{"formula": "orthorhombic IrFeB", "sg": "Fdd2, #43", "case": "(010) surface plane, 9.7 Å thin film", "xc": "r2SCAN+rVV10", "density of states within about 0.2 eV of the Fermi energy [states/eV per atom]": 0.478, "spin polarisation of the electronic states near the Fermi level [%]": -40.87, "maximum local spin moment [μ_B]": 3.079}
{"formula": "trigonal NbZr₂Hf₂S₁₀", "sg": "P3̄m1, #164", "case": "neutral S-on-Hf antisite, supercell of 45 atoms", "xc": "optB88-vdW", "density of states within about 0.4 eV of the Fermi energy [states/eV per atom]": 0.192}
{"formula": "trigonal Al₆Cu₂NiPt", "sg": "P3m1, #156", "case": "neutral Al vacancy defect (site 3 of 6), 30-atom supercell, referenced to the pure elements", "xc": "LDA", "remark": "doubtful: it includes the strain energy of another functional's geometry", "defect formation enthalpy ΔH_f [eV]": 1.83}
{"formula": "epsilon-FeSi", "sg": "P213", "case": "In substituting for Si, 1 in 16", "xc": "r2SCAN", "remark": "doubtful: the moment doesn't fit the electron count, so bands are partly filled on this k-mesh", "net spin magnetization integrated over the cell [μ_B]": 17.96, "maximum local spin moment [μ_B]": 1.460}